Calculated properties

formula, space group, case, theory, remark, net magnetic moment μ [μ_B/atom], observed
PtCo, "Pmma, orthorhombic", at 20 GPa, DFT-HSE06, -, 1.27, "PtCo (tetragonal, P4/mmm) at ambient pressure: saturation moment per atom = 1.18 μB (low temperature)"
FeLuSr2O6, "Fm-3m, cubic", -, LAK, -, 0.30, -
Ni3Fe7, "C2/m, monoclinic", uniaxial [001] strain of +2%, DFT (LDA), -, 1.59, "unstrained Fe0.7Ni0.3 (alloy): saturation moment per atom = 2.272 μB (2 K, mean moment, mainly bcc with minor fcc before annealing)"
HgMn3Se3Te, P3m1, spins alternating (11-20) planes, DFT-HSE06, -, 0.00, -
Y6FeBi2, P-62m, on the lattice of Y6FeSb2, DFT-HSE06, -, 0.09, -
Fe2CoPd3, P2/m, -, optB88-vdW+SOC, -, 1.46, -
Tl3Co2Mn, "P4/mmm, tetragonal", -, DFT-HSE06, -, 1.45, -
Mn2Co3In, P-3m1, -, DFT-r2SCAN, -, 1.52, -
Fe5Si, P-62m, -0.5% biaxial strain in the (0001) plane, DFT-r2SCAN, -, 2.12, -
AlCuNiCo, "P4mm, tetragonal", with the lattice vectors of RuNiCuAl, vdW-DF-cx, -, 0.47, -
CrV2TiN4, "Cmmm, orthorhombic", -, DFT-r2SCAN, "doubtful: the run may have ended in a false, metastable or unconverged electronic or spin state", 0.64, -
RbMnSb, P4/nmm, on the lattice of RbMnBi, DFT (LDA), -, 1.48, -
AlFeCu2O4, "P-3m1, trigonal", -, GAM, -, 0.62, -
Ni13CoIr2, P4/mmm, -, rev-vdW-DF2, -, 0.55, -
γ-Ni, -, -, LDA (VWN), -, 0.61, saturation moment per atom = 0.604 μB (fcc)
MnLi2Cl4, "I-42m, tetragonal", ++− spin pattern, DFT-HSE06, -, 0.24, -
VSeTe, P3m1, -, DFT-r2SCAN, -, 0.40, -
VBiH6, "R-3, rhombohedral", -, LDA+U, -, 0.25, -
Pt2Pu, "Fd-3m, cubic", -, DFT-PBEsol, -, 1.70, -
GaMn4C2As, "P-6m2, hexagonal", ferromagnetic order, AM05, -, 0.81, -
Al3Ni2Mn, "P4/mmm, tetragonal", -, DFT-r2SCAN, -, 0.00, -
Co2Ru3, "I4/mmm, tetragonal", -, DFT-PBEsol, -, 0.47, -
Co, "Cmcm, orthorhombic", ferromagnetic order, HSE12, -, 1.99, Co (P63/mmc): saturation moment per atom = 1.74 μB
Cu3Au-type Ni3Pt, -, -, PBEsol+SOC, -, 0.55, "saturation moment per atom = 0.415 μB (Cu3Au type, 0 K, ordered state)"